When H2O adsorbed on Ir(211) precovered with 1.6 (MeCp) per nm² (1.82 nm² cell) is calculated with optB88-vdW//rev-vdW-DF2 (remark: the same calculation in rev-vdW-DF2 missed its lab check on clean surfaces), the E_ad (negative = bound) is -0.63 eV.
We ran ωB97M-V//r2SCAN+rVV10 on Si(OEt)4 adsorbed on Si(111), with one Cl on each top Si atom (non-dissociative adsorption, θ = 0.87 nm⁻²) (remark: not checked against measurements) and found that its energy of adsorption, negative when adsorption is favorable is -0.71 eV.
When CH2NH adsorbed on Al/Cu-terminated θ-CuAl2(101) is calculated with rev-vdW-DF2 (remark: this method missed its lab check), the E_ad (negative = bound) is -1.67 eV and the formation energy referenced to gas-phase CH4, NH3 and H2 is 0.74 eV.
When Si(OEt)4 adsorbed on θ-TaN(0001), with a full layer of NH in the places of the next N (non-dissociative adsorption, θ = 1.12 nm⁻²) is calculated with vdW-DF2 (remark: not checked against measurements; an idealized termination), the energy of adsorption, negative when adsorption is favorable is -0.87 eV.
When Co(iPr-amd)2 adsorbed on Si-terminated CoSi2(111) precovered with 6.1 Co per nm² (1.49 nm² cell, iPr-amd: N,N'-diisopropylacetamidinate) is calculated with RPBE//rev-vdW-DF2 (remark: the same calculation in rev-vdW-DF2 missed its lab check on clean surfaces; the program warned about an electronic state; may be bound too weakly, as this method favours another spin), the E_ad (negative = bound) is 0.19 eV.
When adsorbed (CH3)2NNH2 on Rh(111) with preadsorbed Cl at 6.0 atoms/nm² (lateral cell area: 1.01 nm²) is calculated with optB88-vdW//rev-vdW-DF2 (remark: the same calculation in rev-vdW-DF2 missed its lab check on clean surfaces), the E_ad (negative = bound) is -1.69 eV and the change in E_ads with respect to the pristine surface (positive = less strongly bound) is 0.03 eV.
When CoCp2 adsorbed on bare bixbyite In2O3(111) (non-dissociative adsorption, θ = 0.56 nm⁻²) is calculated with rev-vdW-DF2//r2SCAN+rVV10 (remark: not checked against measurements; a self-trapped state could be lower; the gap nearly closes, so it's sensitive to the cell and method), the energy of adsorption, negative when adsorption is favorable is -1.86 eV.
We ran RPBE//rev-vdW-DF2 on CH3* on Si-terminated NbSi2(10-12) precovered with 13.7 Si*/nm² (lateral cell area: 1.53 nm²) (remark: the same calculation in rev-vdW-DF2 missed its lab check on clean surfaces; the surface itself rearranges; the layer rearranges into a higher form than its reference, and a lower one may exist; the layer has a lower arrangement that the search missed) and found that its E_ad (negative = bound) is -2.49 eV and its change in E_ads with respect to the pristine surface (positive = less strongly bound) is -0.46 eV.
We ran RPBE-D3//r2SCAN+rVV10 on RuCp2 adsorbed on bare amorphous HfO2 (non-dissociative adsorption, θ = 0.84 nm⁻²) (remark: not checked against measurements; one small patch, and a learned potential made the glass) and found that its energy of adsorption, negative when adsorption is favorable is -0.89 eV.
We ran RPBE//rev-vdW-DF2 on RuF4 adsorbed on the Al-terminated RuAl(100) surface pre-covered by 7.4 C nm⁻² (lateral cell area: 1.07 nm²) (remark: the same calculation in rev-vdW-DF2 missed its lab check on clean surfaces; the surface itself rearranges; the layer rearranges into a lower form than its reference; the search may have missed a lower arrangement of the layer) and found that its E_ad (negative = bound) is -6.56 eV and its change in E_ads with respect to the pristine surface (positive = less strongly bound) is 0.58 eV.
When adsorbed CH3 on IrAl(110) (mixed Al/Ir termination, Al precoverage 9.8 nm⁻²) (lateral cell area: 1.02 nm²) is calculated with optB88-vdW//rev-vdW-DF2 (remark: the same calculation in rev-vdW-DF2 missed its lab check on clean surfaces; the search may have missed a lower arrangement of the layer), the E_ad (negative = bound) is -2.90 eV and the change in E_ads with respect to the pristine surface (positive = less strongly bound) is -0.91 eV.
When Mo(acac)3 adsorbed on B-precovered Mo(110) (24.0 B/nm²) (1.75 nm² cell, acac: acetylacetonate) is calculated with optB88-vdW//rev-vdW-DF2 (remark: the same calculation in rev-vdW-DF2 missed its lab check on clean surfaces; the search may have missed a lower arrangement of the layer), the E_ad (negative = bound) is -2.31 eV.
We ran optB88-vdW//rev-vdW-DF2 on CH3OH on the Ru(10-15) surface at a trimethylenemethane precoverage of 2.2 nm⁻² (1.35 nm² cell, tmm: trimethylenemethane) (remark: the same calculation in rev-vdW-DF2 missed its lab check on clean surfaces; the layer rearranges into a lower form than its reference; the layer has a lower arrangement that the search missed; the search may have missed a lower arrangement of the layer) and found that its E_ad (negative = bound) is -0.85 eV and its change in E_ads with respect to the pristine surface (positive = less strongly bound) is 0.19 eV.
We ran r2SCAN+rVV10 in VASP on adsorbed C2H4 on clean GaN(10-10) (non-dissociative adsorption, θ = 1.01 nm⁻²) (remark: not checked against measurements) and found that its energy of adsorption, negative when adsorption is favorable is -1.78 eV.
When Ni(iPr-dad)2 adsorbed on Al/Ni-terminated NiAl(110) precovered with 21.9 Ni per nm² (1.64 nm² cell, iPr-dad: 1,4-diisopropyl-1,4-diazabutadiene) is calculated with rev-vdW-DF2 (remark: this method missed its lab check on clean surfaces), the E_ad (negative = bound) is -2.84 eV.
When SiH3(NMe2) adsorbed on Ge(110), with one H on each top Ge atom (non-dissociative adsorption, θ = 0.74 nm⁻²) is calculated with rev-vdW-DF2//r2SCAN+rVV10 (remark: not checked against measurements), the energy of adsorption, negative when adsorption is favorable is -0.34 eV.